{"compound": "ferroelectric orthorhombic HfO2", "system": "complex of C on the O site and Sc on the Hf site, charge state +2, 3-fold coordinated O site, C1 symmetry", "method": "PBEsol at r2SCAN's lattice", "average distance between the defect C atom and 2 neighboring O atoms [angstrom]": 1.398}
{"compound": "a-InGaZnO (In:Ga:Zn = 3:2:1)", "system": "In atom (bonded to 4 O; to 5 O without the defect; 2.78 Å from the defect) at interstitial H (charge -1; as a hydroxyl; nearest metals Ga at 2.4 Å, In at 2.5 Å, In at 2.8 Å, In at 3.0 Å and In at 3.6 Å)", "method": "LAK on r2SCAN geometries", "remark": "such values missed their lab check, which had only other elements; a learned potential made the glass; it may ionize in a larger cell; metals trap two of the electrons, and in HSE06 such forms are almost never as stable as charge +1", "C_Q(¹¹⁵In) [MHz]": -318}
{"compound": "fcc Rh Σ3(112)[1-10] symmetric tilt GB with Mg solute", "system": "substitutional (Rh replaced), solute loading 5.65 atoms per nm²", "method": "r2SCAN", "remark": "the solute changed the boundary's structure", "smallest distance between an magnesium atom and any rhodium atom [angstrom]": 2.64, "minimum Mg-Mg internuclear distance [angstrom]": 2.69, "Bader partial charge on the Mg solute [e]": 1.58, "expansion normal to the boundary relative to the clean boundary [angstrom]": 0.08}
{"compound": "alpha-quartz GeO2", "space_group": "P3_121, no. 152", "system": "complex of a vacancy on the O sublattice and a H interstitial, charge -1, C2 symmetry, local vibrational mode: the 3rd highest of 4, mostly of atoms other than the defect's H, in a phonon gap", "method": "RPBE at r2SCAN's lattice", "remark": "its lab check passed, but had no case like this; the structure may be metastable in r2SCAN", "harmonic wavenumber [cm^-1]": 394}
{"compound": "monoclinic ZrO2", "space_group": "P21/c", "system": "Ca on Zr's site next to Cl on O's site, charge -1, on the O site with 3 Zr at 2.05 to 2.16 Å, atom: Zr with 6 O at 2.07 to 2.21 Å and 1 Cl at 2.46 Å, 2.5 Å from the defect", "method": "PBEsol ΔSCF on r2SCAN geometries", "remark": "such values missed their lab check, which had only other elements", "Zr 3d binding energy shift with respect to the pristine bulk [eV]": -0.23}
{"compound": "monoclinic As2Se3", "space_group": "P21/c", "system": "Ir on As's site, on the 4e site with 3 Se neighbours at a mean 2.43 Å, with the pure elements as reservoirs", "method": "r2SCAN+rVV10 with HSE06 band edges", "remark": "a lower state may be missing; not checked against measurements", "E_form (E_F at midgap) [eV]": 1.30, "energetically most favorable charge state, Fermi level halfway between VBM and CBM [e]": 0.00}
{"compound": "clean GaN(10-10), strained by −1.5% in its plane", "system": "reaction NH3(g) → NH2* + H* (dissociative adsorption; NH2 goes to the Ga atom and H to the N atom) at two bonded surface atoms (bare Ga and bare N), 1.28 nm² cell", "method": "RPBE//r2SCAN+rVV10", "remark": "r2SCAN+rVV10 missed its lab check on barriers", "transition-state energy relative to the adsorbed state [eV]": 0.85, "transition-state energy relative to the separated reactants [eV]": -0.24}
{"compound": "non-crystalline SiO2 of normal mass density from a bond-switching simulation", "system": "reaction Si-O + HBr → Si-Br + H-O of one molecule with one Si-O bond, a single typical 1.6 Å bond between the attacked Si (bound to 4 O) and the leaving O (bound to 2 Si, bond angle 147°)", "method": "rev-vdW-DF2 on r2SCAN+rVV10 geometries", "remark": "not checked against measurements; the glass is a bond-switching model", "reactant complex energy with respect to the isolated molecule and the empty glass [eV]": 0.13}
{"compound": "reaction IrCp(CO)2* → Ir(cyclo[CCHCHCHCH])(CO)2* + H* on Ir(111) precovered with 1.9 (Cp) per nm²", "system": "cell cross-section 1.61 nm^2", "method": "RPBE//rev-vdW-DF2", "remark": "the layer has a lower arrangement that the search missed", "transition-state energy relative to the gas-phase reactant [eV]": 0.28, "ΔE_a,app (covered − clean), with gas-phase reference states [eV]": 0.96}
{"compound": "zinc-blende BP", "space_group": "F-43m, no. 216", "system": "Mo interstitial, with 1 × 10²⁰ cm⁻³ of charge-neutral defects", "method": "r2SCAN + T-matrix and Boltzmann transport", "remark": "this method missed its lab check; rough, as an atom is too loosely held to be harmonic", "average inverse phonon lifetime due to defects at 1.5 THz [ns⁻¹]": 13, "average inverse phonon lifetime due to defects at 2 THz [ns⁻¹]": 230, "average inverse phonon lifetime due to defects at 3 THz [ns⁻¹]": 300, "average inverse phonon lifetime due to defects at 4 THz [ns⁻¹]": 110, "average inverse phonon lifetime due to defects at 6 THz [ns⁻¹]": 290, "average inverse phonon lifetime due to defects at 8 THz [ns⁻¹]": 200}
{"compound": "wurtzite ZnO", "space_group": "P6_3mc, no. 186", "system": "Rh on the Zn site, +2 charge state, S = 1/2, symmetry close to Cs", "method": "HSE06", "total spin population on the O atoms [electrons]": 0.35, "total spin population on the Rh atoms [electrons]": 0.63, "total spin population on the Zn atoms [electrons]": 0.03}
{"compound": "As at the Σ19 (116)[1-10] symmetric tilt grain boundary in bcc Mo", "system": "one solute atom per 0.61 nm²", "method": "PBEsol", "remark": "only its sign in r2SCAN was checked against measurements", "Rice-Wang embrittlement energy per solute atom, signed negative for embrittlers and positive for cohesion enhancers, solute not redistributed after cleavage [eV]": -1.19}
{"compound": "rutile SnO2(110), hydroxylated with 4.7 terminal OH/nm² and 4.7 bridging OH/nm²", "system": "reaction O-Ga(NMe2)2* + H2O → O-Ga(NMe2)(OH)* + HNMe2 (co-reactant's ligand exchange; following O-H* + Ga(NMe2)3 → O-Ga(NMe2)2* + HNMe2; the grafted Ga is bonded to one O and one OH of the surface), periodic surface cell, 1.29 nm²", "method": "RPBE//r2SCAN+rVV10", "remark": "r2SCAN+rVV10 missed its lab check on barriers; a barrierless path may exist; other bonds change too; sensitive to the slab's thickness; the reference surface relaxed to a lower form; the starting surface has a lower form; the surface rearranged as it relaxed", "transition-state energy relative to the separated reactants [eV]": 0.70}
{"compound": "Fe on Si's site near the interface of pseudomorphic Si0.75Ge0.25 on Si(001)", "system": "2.1 Å into the Si0.75Ge0.25 from interface 1, at a site bonded to 4 Si", "method": "HSE06", "remark": "one site in one model; this method missed its lab check", "57Fe isotropic hyperfine interaction at the main spin-bearing atom, charge state -2 [MHz]": -12.2}
{"compound": "water-induced splitting of the Si–N linkage of Si(NH2)3-NH2 (a molecular model of silicon nitride) in aqueous media", "system": "1 M etchant, no further explicit water, associative path", "method": "ωB97M-V/SMD//B3LYP-D4", "remark": "this method missed its lab check", "relative electronic energy of the pre-reactive complex (separated reactants set to zero) [kJ/mol]": -21.7, "electronic energy of the first transition structure (Si–O formation accompanied by H transfer) measured from the reactants at infinite separation [kJ/mol]": 63.9, "electronic energy of the intermediate (IM, adduct) relative to the separated-reactant asymptote [kJ/mol]": -41.4, "electronic energy of TS2 (Si-N bond cleavage) relative to the separated reactants [kJ/mol]": -29.5, "product complex (PC) electronic energy relative to infinitely separated reactants [kJ/mol]": -68.6}
{"compound": "metal-ferroelectric-metal stack of (111)-oriented Pca2_1 Hf0.5Zr0.5O2 and Ir(111) electrodes at zero bias", "system": "6 cation planes thick, ordered alloy, fcc Ir strained to fit the film, abrupt single-domain model, polarization counted from cubic fluorite, with 1/2 H added for each outermost cation at its top interface, polarized away from the top interface", "method": "PBEsol on r2SCAN+rVV10 geometries", "remark": "not checked against measurements", "change in conduction band offset at the top electrode relative to the stoichiometric interface [eV]": 0.03}
{"compound": "gas-phase reaction of RhCl3 with HBr giving the oxidative-addition product RhHBrCl3", "method": "ωB97M-V//ωB97X-D3(BJ)", "κ_Eckart at 100 °C for the highest TS on the triplet path": 1.3, "κ_Eckart at 200 °C for the highest TS on the triplet path": 1.2, "κ_Eckart at 300 °C for the highest TS on the triplet path": 1.1, "κ_Eckart at 400 °C for the highest TS on the triplet path": 1.1}
{"compound": "cleavage of the Ge-Ge linkage in the Ge cluster model GeH(OH)2-GeH3 by aqueous HF together with H3O⁺", "system": "1 M pre-complexed etchant, +3 explicit H2O, associative route", "method": "ωB97M-V/SMD//B3LYP-D4", "remark": "this method missed its lab check; ωB97M-V's barriers for Ge and SiGe are far above those from measured etch rates", "electronic part (gas phase) of the Gibbs activation barrier at 25 °C [kJ/mol]": 311.8, "continuum solvation component of the Gibbs free energy barrier at 25 °C [kJ/mol]": -153.6, "vibrational zero-point term in the activation Gibbs energy at T = 25 °C [kJ/mol]": -1.8, "thermal correction to ΔH‡ at 25 °C (ZPE not included) [kJ/mol]": -4.7, "activation entropy term −TΔS‡ at 25 °C [kJ/mol]": 6.9}
{"compound": "a regular Sn-Al bond with added F near the interface of amorphous Al2O3 on SnO(001)", "system": "0.7 Å into the SnO from interface 1", "method": "HSE06+D3(BJ)", "remark": "one site in one model; the passivant doesn't stay bonded at the defect; not checked against measurements", "reaction energy ΔE of passivation by atom exchange with F2 molecules, for a Fermi level in the middle of the SnO band gap (ΔE < 0 if exothermic) [eV]": -3.56, "passivation ΔE (exothermic negative) for reaction with HF giving off 1/2 H2, Fermi level at gap center of SnO [eV]": -0.66}
{"compound": "amorphous InGaZnO4 with a low mass density of 4.75 g cm⁻³", "system": "O atom (neighbours Zn at 1.96 Å (which has 4 O), In at 2.28 Å (5 O), In at 2.30 Å (6 O), In at 2.31 Å (3 O); 3.04 Å from the defect) at an O vacancy with one H 3.0 Å away (charge -1; as H on metal; the missing O was bonded to 2 In and 1 Zn; the metals nearest to the vacant site are In at 1.4 Å, In at 2.4 Å, Zn at 2.6 Å, Ga at 3.1 Å and In at 3.7 Å)", "method": "LAK on r2SCAN geometries", "remark": "such values missed their lab check; a learned potential made the glass; metals trap two of the electrons, and in HSE06 such forms are almost never as stable as charge +1; the sign means little, as η is near 1", "¹⁷O quadrupolar coupling constant C_Q [MHz]": -1.98, "quadrupolar asymmetry parameter η_Q": 0.86}
{"compound": "Hf in place of one Si atom 5.3 Å below the Si-terminated ZrSi2(021) surface", "system": "axes c < a < b", "method": "RPBE on rescaled rev-vdW-DF2 geometries", "remark": "the same calculation in rev-vdW-DF2 missed its lab check on pure metals", "substitution energy E_sub (Hf on the Si site, elemental solid reference states) [eV]": 2.17}
{"compound": "O vacancy near the interface of SiO2 with the polar basal-plane faces of 4H-SiC, model 3", "system": "5.2 Å from the C-face 4H-SiC (000-1) interface (interface 2) into the amorphous SiO2, bonded to 2 Si", "method": "HSE06", "remark": "one site in one model; not converged with the cell's size; this method missed its lab check", "defect effective U parameter centered on charge state +1 [eV]": -0.95}
{"compound": "a-InGaZnO (In:Ga:Zn = 2:3:1)", "system": "In atom (bonded to 6 O at 2.12 to 2.30 Å), undefected host, quenched structure no. 6", "method": "LAK on r2SCAN geometries", "remark": "such values missed their lab check, which had only other elements; a learned potential made the glass", "C_Q(¹¹⁵In) [MHz]": 156}
{"compound": "3C-SiC", "space_group": "F-43m, no. 216", "system": "Ag on the Si site, 3C polytype, charge 0, spin 3/2, about Td symmetry, nucleus: Ag with 4 C at 2.14 Å, part of the defect and with the most spin", "method": "DD-PBE0 on HSE06 geometries", "Voronoi spin population of the atom [electrons]": 0.456}
{"compound": "reaction Cu(acac)2(g) + 4 AlCl3(g) → Cu(s) + 4 AlCl(g) + 3 C2H2(g) + 4 CO(g) + 8 HCl(g)", "system": "acac: acetylacetonate", "method": "RPBE//rev-vdW-DF2", "remark": "this method missed its lab check, putting depositions too far uphill", "reaction energy (electronic) [eV]": 23.98, "Gibbs free energy change at 200 °C for gaseous reactants and products each at 1 bar [eV]": 12.58, "Gibbs free energy change at 300 °C for gaseous reactants and products each at 1 bar [eV]": 10.52, "Gibbs free energy change at 400 °C for gaseous reactants and products each at 1 bar [eV]": 8.45}
{"compound": "CH3C* on Al/Cu-terminated θ-CuAl2(101)", "system": "cell cross-section 1.41 nm^2", "method": "RPBE//rev-vdW-DF2", "remark": "not checked against measurements; the surface itself rearranges; at best metastable in rev-vdW-DF2", "adlayer formation energy per adsorbate at 7.1/nm², with gaseous CH4 and H2 as reference states [eV]": 3.05}
{"compound": "tetragonal (P42/nmc) phase of HfO2 doped with Sc on 6.25% of cation sites, with 1.56% of the O sites vacant for charge compensation", "system": "Hf30Sc2O63 SQS supercell, one configuration, matched to the polar phase's (111) plane at +1% biaxial strain, own lowest-energy orientation", "method": "PBEsol", "remark": "the same calculation in r2SCAN+rVV10 missed its lab check; the tetragonal cell is distorted, and is tetragonal only on average", "film energy relative to the polar orthorhombic phase (Pca2_1) film [meV per formula unit]": 37.3}
{"compound": "an extra Zn atom in amorphous SiBCN with 8% H", "system": "charge +2, Fermi level at mid-gap, mean over cells' lowest sites", "method": "PBEsol on r2SCAN geometries", "remark": "not checked against measurements; the glass is a bond-switching model; charge or spin leaves the guest in some cells; the guest binds to a flaw of the glass in some cells; the glass settled further in some cells; this method may prefer other sites", "insertion energy relative to bulk Zn [eV]": 1.09, "solution energy relative to an isolated Zn atom [eV]": -0.50}
{"compound": "aqueous conversion of [Ce(H2PO4)3(H2O)6] (tricapped trigonal prismatic, doublet, ligand bound by 3 phosphoryl O, protonated at phosphoryl O ×6) to [Ce(H2PO4)3(H2O)5] (square antiprismatic, doublet, ligand bound by 3 phosphoryl O, protonated at phosphoryl O ×6)", "system": "balanced by liquid water; ligand, in any protonation state: phosphate", "method": "r2SCAN-D4/SMD//B3LYP-D4 with no outer waters", "remark": "not checked against measurements; Ce's f orbital was held fixed, which can move it by several kJ/mol", "standard Gibbs energy change (ΔG°, 25 °C) [kJ/mol]": 14.8}
{"compound": "amorphous Al2O3 film on amorphous In3GaZn2O8", "system": "O atom (bonded to 1 W at 1.78 Å and 1 Zn at 2.15 Å with an angle of 102°; bonded to the added W; 6.3 Å into the amorphous In3GaZn2O8 from the other interface) at W on In's site with added H (charge +3; spin moment 1 μB; 7.0 Å into the amorphous In3GaZn2O8 from the interface) in a stack", "method": "r2SCAN ΔSCF on HSE06 geometries", "remark": "atoms' shifts narrowly missed their lab check; one small model of the interface; the mean of any spin-split line; includes a wider rearrangement of the stack", "defect-induced shift in the O 1s binding energy of the same atom [eV]": 1.73}
{"compound": "a-InGaZnO (In:Ga:Zn = 3:1:2)", "system": "O atom (bonded to 3 In and 1 Zn; 3.51 Å from the defect) at an O vacancy (charge 0; the missing O was bonded to 2 In, 1 Ga and 1 Zn; nearest metals In at 1.7 Å, Ga at 1.8 Å, In at 2.7 Å, Zn at 2.7 Å and Ga at 3.6 Å)", "method": "r2SCAN", "remark": "not checked against measurements; a learned potential made the glass; with the core hole its sign may differ", "initial-state O 1s core-level binding energy shift relative to the O average in the defect-free film [eV]": -0.31, "O 1s binding energy shift without final-state effects, relative to the same atom in the absence of the defect [eV]": -0.02}
{"compound": "α-Al2O3", "space_group": "R-3c", "system": "C on Al's site next to C on Al's site, charge +4, Ci symmetry, local vibrational mode: the 3rd highest of 6, shared by the defect's C and C", "method": "r2SCAN", "vibration angle from the c-axis for the other defect C atom [deg]": 89}